Computed values

NbMo6 (Fmmm)
functional: DFT (PBEsol)
bulk modulus K: 265 GPa

BaGe7P12 (R-3, #148)
functional: MACE-MPA-0 (machine-learned potential)
bulk modulus K: 48 GPa

Pt5Li (P4/mmm)
functional: HSE06 hybrid DFT
bulk modulus K: 136 GPa

NiNb2 (Fmmm, #69), on the lattice of Nb2Pd
functional: DFT (PBEsol)
bulk modulus K: 137 GPa

FeZr2N (P63/mmc, #194)
functional: r2SCAN meta-GGA
remark: doubtful
bulk modulus K: 137 GPa

MgIn2Se4 (magnesium indium selenide) (I-4, #82)
functional: HSE06 hybrid DFT
bulk modulus K: 28 GPa

Ag6Pt (I4/mmm, #139)
functional: EAM (force field)
bulk modulus K: 114 GPa

Ni6PdPt2Fe3 (Pmm2, #25)
functional: SevenNet-0 (machine-learned potential)
bulk modulus K: 156 GPa